beta-Si3N4(0001) surface, 4.4 Å slab; DFT (LDA) (remark: doubtful: it includes the strain energy of another functional's geometry); surface energy 3.38 J/m²; vs lab value: Si3N4 (phase not stated): mean surface energy = 1.8 J/m² (clean powder)
L12 Pt3Zn (Pm-3m), (111) surface, 6.7 Å film; r2SCAN+rVV10 (remark: doubtful: it includes the strain energy of another functional's geometry); surface energy 1.90 J/m²
chalcopyrite CuInS2 (I-42d), (110) surface, 3.9 Å film; DFT (PBE) (remark: doubtful: it includes the strain energy of another functional's geometry); surface energy 0.32 J/m²
W3Ag2(010) surface (#69), 6.7 Å slab; EAM (force field); surface energy 1.77 J/m²
half-Heusler MgCuBi(110) surface (#216), 4.5 Å slab; PET-MAD-S 1.6 (machine-learned potential); surface energy 0.69 J/m²
TiNb3Ru6Al2 (P-3m1), (10-10) surface, 7.5 Å film; rev-vdW-DF2 (remark: doubtful: it includes the strain energy of another functional's geometry); surface energy 2.88 J/m²
FeCoNi2(110) surface (#99), 3.5 Å slab; DFT (PBEsol); surface energy 2.67 J/m²
CoNiCu (I4mm), (100) surface, 4.9 Å film; DFT (PBEsol); surface energy 2.53 J/m²
Pt2Mo-type VNi2(001) surface (#71), 11.3 Å slab; r2SCAN+rVV10 (remark: doubtful: it includes the strain energy of another functional's geometry); surface energy 3.31 J/m²
PtCoO2 delafossite(11-20) surface, 4.3 Å slab; r2SCAN+rVV10 (remark: doubtful: it includes the strain energy of another functional's geometry); surface energy 2.34 J/m²
rock-salt SrO (Fm-3m), (110) surface, 5.4 Å film; SevenNet-0+D3(BJ) (machine-learned potential); surface energy 1.48 J/m²
BAlAsSb (P3m1), (11-20) surface, 7.5 Å film; PET-MAD-S 1.6 (machine-learned potential); surface energy 0.20 J/m²